Calculated properties

1. Sn-doped m-HfO$_{2}$ (P21/c), 6.25 cat% Sn, film constrained in plane to the (001) net of the polar phase, biaxially strained by +2%, own lowest-energy orientation, alloy modeled by one Hf$_{30}$Sn$_{2}$O$_{64}$ SQS: r2SCAN+rVV10 Q$_{Bader}$(Hf), mean 2.73 e
2. Ga7AlAs8 (F-43m), Nb on Ga's site, an ordered alloy, on the 4a site with 4 As neighbours at a mean 2.46 Å, in the growth that favours it most, with chemical potentials relative to the elements of -1.35 eV for Nb and -0.67 eV for Ga: r2SCAN with HSE06 band edges (remark: not checked against measurements) E$_{f}$(q = +2, E$_{F}$ = E$_{VBM}$) 1.99 eV, E$_{f}$(q = +1, E$_{F}$ = E$_{VBM}$) 2.00 eV, E$_{f}$(q = 0, E$_{F}$ = E$_{VBM}$) 2.35 eV, E$_{f}$(q = -2, E$_{F}$ = E$_{VBM}$) 6.31 eV, defect formation energy at mid-gap 2.35 eV
3. AlN, V$_{N}$-Hf$_{Al}$ pair, charge -1, spin 1/2, about C1 symmetry, nucleus: Al with 4 N at 1.87 to 1.90 Å, 3.32 Å from the atom with the most spin: r2SCAN on HSE06 geometries (remark: the isotropic part lacks core polarization) a$_{iso}$(²⁷Al) 8.82 MHz, ²⁷Al anisotropic hyperfine constant b (A∥ = a + 2b) 0.66 MHz
4. cubic Ta (Im$\bar{3}$m, No. 229), random distribution of interstitial fluorine, N$_{defects}$/N$_{sites}$ = 6.0/100, static ions, directional average: PBEsol + Kubo-Greenwood (remark: not checked against measurements) residual (zero-temperature) resistivity 34.7 μΩ-cm, residual resistivity per unit defect concentration 5.8 μΩ cm per % of sites
5. sapphire (Al$_{2}$O$_{3}$), Ge$_{Al}$-Ga$_{Al}$ pair, charge 0, spin 1/2, about C3 symmetry, nucleus: Al with 6 O at 1.84 to 1.98 Å, 3.59 Å from the atom with the most spin, mean of 3 alike: PBEsol on HSE06 geometries (remark: this charge is never the stable one; the isotropic part lacks core polarization) a$_{iso}$(²⁷Al) 8.79 MHz, ²⁷Al anisotropic hyperfine constant b (A∥ = a + 2b) 0.63 MHz
6. polar orthorhombic (space group No. 29) ZrO$_{2}$ with Mg on 3.12% of cation sites, compensating V_O on 1.56% and uncompensated V_O on 3.12% of O sites, stress-free, one SQS (Zr$_{31}$MgO$_{61}$), homogeneous switching, polar layers become spacers and spacers become polar: r2SCAN+rVV10 transition-state volume per cation 33.76 Å^3, calculated electronic band gap (at the transition state) 1.4 eV
7. [Pt(C$_{3}$H$_{4}$N$_{2}$)(H$_{2}$O)$_{3}$]²⁺ + C$_{3}$H$_{4}$N$_{2}$ ⇌ [Pt(C$_{3}$H$_{4}$N$_{2}$)$_{2}$(H$_{2}$O)$_{2}$]²⁺ + H$_{2}$O in water, ligand, in any protonation state: imidazole: ωB97M-V/C-PCM//B3LYP-D4 with no outer waters (remark: the same calculation in ωB97M-V/SMD missed its lab check) log10 of the complex formation constant at 25 °C 17.9
8. Si (Fd-3m), interstitial La at the 90° Shockley partial, Burgers vector 1/6⟨112⟩, line along ⟨110⟩, glide plane (111), core structure: glide set, with the single-period reconstruction, one defect per 15.4 Å of line: HSE06 on r2SCAN geometries (remark: the same calculation in r2SCAN missed its lab check; the clean core has a lower form, which was corrected for) binding energy to the dislocation in charge state +1 (positive = attractive) 2.81 eV
9. Hf$_{0.75}$Zr$_{0.25}$O$_{2}$:Gd (Pca2₁, 6.25% cation-site substitution, 1.56% of O sites vacant for charge balance), zero pressure, one Hf$_{23}$Zr$_{7}$Gd$_{2}$O$_{63}$ SQS: HSE06 mean strain-clamped static permittivity, electronic plus ionic 22.0, ε$_{11}$^S (static, a = long axis) 19.1, constant-strain static dielectric constant, b-axis component 23.2, static dielectric constant along the polar c axis at fixed strain 23.5
10. Hf–O bond cleavage in Hf(OH)$_{3}$-OHf(OH)$_{3}$ (a cluster model of HfO$_{2}$) by H$_{2}$O$_{2}$ in aqueous solution with the reagent's O–O bond left intact, 3 additional explicit waters, etchant concentration 1 mol/L, via initial coordination of the entering group to the metal: ωB97M-V/SMD//B3LYP-D4 (remark: this method missed its lab check; the metal has fewer neighbors than in many solids, so may react far more easily than its film; the metal may hold too few waters; ωB97M-V's barriers on metals are below measured ones; forms with a further bridge, which can be much lower, were left out) log10 of the Eyring rate constant per bond (s⁻¹) at 25 °C and 1 M etchant 2.4
11. amorphous In-Ga oxide (In:Ga = 2:1), In atom (bonded to 6 O; 3.30 Å from the defect) at interstitial H (charge -1; as a hydroxyl; nearest metals Ga at 2.5 Å, In at 2.5 Å, In at 2.9 Å, In at 2.9 Å and Ga at 2.9 Å): LAK on r2SCAN geometries (remark: such values missed their lab check, which had only other elements; a learned potential made the glass; metals trap two of the electrons, and in HSE06 such forms are almost never as stable as charge +1; includes a lasting rearrangement of the glass) ¹¹⁵In C_Q -325 MHz
12. gaseous GaMe2(AsH3), name: (arsine)dimethylgallium: binary-encounter-Bethe (BEB) theory on G0W0 levels//ωB97X-D3(BJ) (remark: not checked against measurements) total ionization cross section at an incident electron energy of 50 eV 15.8 Å², total ionization cross section at an incident electron energy of 70 eV 16.1 Å², total ionization cross section at an incident electron energy of 100 eV 15.2 Å², total ionization cross section at an incident electron energy of 200 eV 11.8 Å², total ionization cross section at an incident electron energy of 500 eV 6.93 Å², total ionization cross section at an incident electron energy of 1000 eV 4.26 Å²
13. monoclinic (P21/c) Hf$_{0.5}$Zr$_{0.5}$O$_{2}$ where Al occupies 3.12% of the cation sites and H occupies 1.56% of the anion sites, zero pressure, one Zr$_{16}$Hf$_{15}$AlO$_{63}$H SQS: LDA (remark: not checked against measurements) shortest lattice parameter of the pseudocubic cell 5.065 Å, middle pseudocubic lattice parameter 5.145 Å, longest edge of the pseudocubic cell 5.235 Å
14. gaseous RuF(CO)4, name: tetracarbonylfluororuthenium: binary-encounter-Bethe (BEB) theory on G0W0 levels//ωB97X-D3(BJ) (remark: not checked against measurements) total ionization cross section at an incident electron energy of 50 eV 16.0 Å², total ionization cross section at an incident electron energy of 70 eV 17.9 Å², total ionization cross section at an incident electron energy of 100 eV 18.4 Å², total ionization cross section at an incident electron energy of 200 eV 15.9 Å², total ionization cross section at an incident electron energy of 500 eV 9.97 Å², total ionization cross section at an incident electron energy of 1000 eV 6.22 Å²
15. bare (001) surface of monoclinic HfO$_{2}$, F atom (bonded to Xe, and to Hf of the surface) of intact adsorbed XeF2, at a coverage of 0.95/nm²: r2SCAN on r2SCAN+rVV10 geometries (remark: the surface is metastable, as it has a lower form; at best metastable, as a reacted form is lower) Bader charge on F in the ground state -0.66 e
16. tetragonal MoSi$_{2}$ (I4/mmm, No. 139), Pd diffusion via vacancies, Mo sublattice, paired with V_Mo, rich limits at the elemental references or the onset of spontaneous vacancy formation, other compounds not considered: r²SCAN (remark: this method missed its lab check; may not be converged with the cell's size; an upper bound; diffusion in real samples may be far faster) diffusion activation energy at the equilibrium vacancy concentration under Mo-rich conditions 9.96 eV, diffusion activation energy at the equilibrium vacancy concentration under Si-rich conditions 8.55 eV
17. hafnon (HfSiO$_{4}$), Co$_{Hf}$, N↑ − N↓ equivalent to 5 μB at q = 0 and 4 μB at q = -1: DD-r2SCAN (remark: such values missed their lab check) classical (Franck-Condon) emission energy for radiative electron capture at charge 0 5.51 eV, vertical absorption energy for exciting an electron from the defect at charge -1 to the conduction band 8.06 eV, E$_{em}$ for hole capture at q = -1 (vertical, if radiative) 0.52 eV, E$_{opt}$ (vertical), hole photoionization to the valence band from charge 0 3.07 eV
18. As-substituted zinc blende AlN (4.17% of anion sites), unstrained Al$_{48}$N$_{46}$As$_{2}$ supercell: LDA (remark: not checked against measurements) unit-cell edge length a 4.392 Å
19. c-In$_{2}$O$_{3}$, Mg$_{In}$-Mg$_{In}$ pair, ground-state configuration in each charge state: DD-r2SCAN (remark: the pair may not be bound; not checked against measurements) lowest principal value of the elastic dipole tensor for q = -2, E$_{F}$ = E$_{VBM}$ (positive = expansive) -8.0 eV, median eigenvalue of P$_{ij}$ for q = -2 and E$_{F}$ = E$_{v}$ (positive = lattice expansion) -7.0 eV, maximum eigenvalue of the elastic dipole tensor P$_{ij}$ for q = -2 and E$_{F}$ = E$_{VBM}$ (positive = expansive) -6.6 eV
20. ordered Hf$_{0.5}$Zr$_{0.5}$O$_{2}$ (Pc, No. 7), W$_{Hf}$-La$_{Hf}$ pair, polar orthorhombic phase, Hf and Zr in alternate (001) planes, charge -1, spin 1, about C1 symmetry, nucleus: Zr with 7 O at 2.03 to 2.26 Å, 3.45 Å from the atom with the most spin: HSE06 (remark: hardly checked against measurements for such a metal; the isotropic part lacks core polarization) anisotropic component (A∥ − A$_{iso}$)/2 of the ⁹¹Zr hyperfine tensor -0.34 MHz
21. O3≡Si• dangling bond near the SiO$_{2}$/Si$_{0.5}$Ge$_{0.5}$(001) interface, with the Si$_{0.5}$Ge$_{0.5}$ pseudomorphically strained to Si, 3.6 Å into the amorphous SiO2 from interface 2, total charge 0, reaction: Si-Cl + H2O → Si-OH + HCl: HISS (remark: one path at one site in one model; not checked against measurements) saddle-point energy measured from the neutral passivated site and a gas-phase H$_{2}$O molecule at infinite separation 1.23 eV, ΔE of the final state (reference: passivated site alone at q = 0 and free H$_{2}$O) -0.24 eV
22. Al2SbAs (P-4m2), Ta on Al's site, an ordered alloy: r2SCAN+rVV10 shortest Ta–As bond length, q = +2 2.51 Å, Ta dopant offset from the lattice site at q = +2 0.09 Å, shortest Ta–As bond length, q = +1 2.53 Å, Ta dopant offset from the lattice site at q = +1 0.19 Å, shortest Ta–As bond length, q = 0 2.57 Å, Ta dopant offset from the lattice site at q = 0 0.10 Å
23. GaN(10$\bar{1}$0) (clean surface), C atom (bonded to O and Mo; one of 5 alike) of intact adsorbed Mo(CO)6, at a coverage of 1.01/nm²: r2SCAN+rVV10 interatomic distance between bonded C and O atoms 1.17 Å, interatomic distance between bonded C and Mo atoms 2.00 Å, height relative to the topmost heavy atom of the surface before adsorption 2.2 Å
24. α-cristobalite SiO2(101) with 4.9 single silanols per nm², band of the C-H stretch of CH bonded to two C and Hf (5 modes per cell) at the reacting site after the step O-Hf(C5H5)(NMe2)(OH)* + H2O → O-Hf(C5H5)(OH)2* + HNMe2 (earlier: HfCp(NMe2)3 binds at O-H and loses NMe2 as HNMe2, then H2O replaces the grafted group's NMe2 with OH, releasing HNMe2), 1.6 nm² cell: r2SCAN+rVV10 (remark: such values missed their lab check in r2SCAN+rVV10; the product may have lower forms) ω$_{harm}$ (intensity-weighted mean) 3213 1/cm, 0→1 transition wavenumber (Morse oscillator estimate) 3089 1/cm, harmonic wavenumber after deuteration (H → D) 2382 1/cm
25. aqueous conversion of [WO(C6H4O2)2(OH)]⁻ (distorted octahedral, singlet, ligand bound by 4 phenolic O) to [WO2(C6H4O2)(C6H5O2)(H2O)]⁻ (octahedral, singlet, ligand bound by 3 phenolic O, protonated at phenolic O), balanced by liquid water; ligand, in any protonation state: catecholate: PBE0-D3(BJ)/SMD//B3LYP-D4 with no outer waters (remark: not checked against measurements) ΔG°(25 °C) 13.0 kJ mol⁻¹
26. unsupported (001) nanosheet comprising 6 cationic layers of m-Hf$_{0.5}$Zr$_{0.5}$O$_{2}$ (P21/c), alternate Hf and Zr planes, 2×1 cell, no passivation, 1 Be for Hf and 1 V_O per 53 Å² of cell area, dopants just beneath the outermost cation layer of the face with the lower vacuum level before doping: r2SCAN on r2SCAN+rVV10 geometries (remark: not checked against measurements) E$_{sol}$ per Be (wurtzite BeO → monoclinic HfO$_{2}$) 1.642 eV per Be, change in the vacuum-level step ΔE$_{vac}$ due to doping (high-E$_{vac}$ minus low-E$_{vac}$ surface, labeled before doping) -0.50 eV
27. rutile-based superlattice of TiO$_{2}$ and ZrO$_{2}$ layered parallel to the (101) plane, layer thicknesses of 3 and 1 cation planes, stress-free P21/c structure, axes labeled as in ideal rutile: LDA (remark: the same calculation in r2SCAN+rVV10 missed its lab check; the rutile cell can't hold a distortion that may lower it; undoped rutile TiO2 comes out much too soft) soft-mode wavenumber along a 88 1/cm, soft phonon frequency for polarization along b 89 1/cm, soft phonon frequency for polarization along c 63 1/cm, proportion of the ionic dielectric response along a arising from the soft phonon 0.21, relative weight of the soft mode in the phonon part of the permittivity (E ∥ b) 0.64, proportion of the ionic dielectric response along c arising from the soft phonon 0.40
28. Si$_{0.5}$Ge$_{0.5}$(100) decorated with OH on each dimer's Si atom and H on its Ge atom, zigzag along the row, band of the bend of OH bonded to Si (mixed with the Si-O stretch of OH bonded to Si; motion of the slab's own bonds; one mode per cell) at the reacting site before the step O-H* + SiMe3(NMe2) → O-SiMe3* + HNMe2, 1.2 nm² supercell: rev-vdW-DF2 (remark: not checked against measurements; one random arrangement of the alloy) infrared intensity per cell for polarization perpendicular to the surface 11 km/mol
29. substitutional V on the Ta site in amorphous TaB$_{2}$, sample mean, one value per site: PBEsol on r2SCAN geometries (remark: not checked against measurements; a learned potential made the glass) substitution energy relative to bulk V and bulk Ta 0.06 eV
30. non-crystalline Zn$_{2}$SiO$_{4}$, reaction Si-O + H2 → Si-H + H-O of one molecule with one Si-O bond, mean value for 3 representative bonds: r2SCAN on r2SCAN+rVV10 geometries (remark: barely checked against measurements; a learned potential made the glass; probably about 0.2 eV too low, to judge by coupled cluster on molecules; the search is unsure in glasses with a metal; reducing the cations instead may be far more favourable; many such bonds gave no path; at some sites the attacked bond doesn't fully break; a higher saddle may lie on the way; at some sites a higher saddle may lie on the way) barrier height ΔE‡ relative to the infinitely separated molecule and glass 2.12 eV, activation energy relative to the molecule's lowest-energy state next to the bond 2.00 eV
31. oxygen interstitial defect in a-In-Zn-O, In/Zn = 5/1, site where the defect resides as a peroxide in charge state 0, first O coordinated by In (2.19, 2.20, 2.64 Å), second O by In (2.13, 2.29 Å), Fermi level at the conduction band minimum, relative to ½O$_{2}$: r²SCAN (remark: a learned potential made the glass; not checked against measurements, and a related check on crystals missed; one site in one model) charged-state formation energy (q = -2) -0.22 eV
32. gas-phase dissociation Mo(CO)5(SMe2) → Mo(CO)5 + Me2S: B2GP-PLYP-D3(BJ)//ωB97X-D3(BJ) (remark: not checked against measurements) 0 K bond dissociation energy 1.59 eV